First-principles data

Q: What does rev-vdW-DF2 give for CHC(CF₃)O(ads) on Ir(211)?
A: The shortest bond from adsorbate C to surface Ir is 2.10 Å, the shortest bond from adsorbate O to surface Ir is 2.11 Å, the C-H bond length within the adsorbate is 1.10 Å, the longest C-C bond length within the adsorbate is 1.54 Å, the C-O bond length within the adsorbate is 1.27 Å and the longest C-F bond length within the adsorbate is 1.35 Å.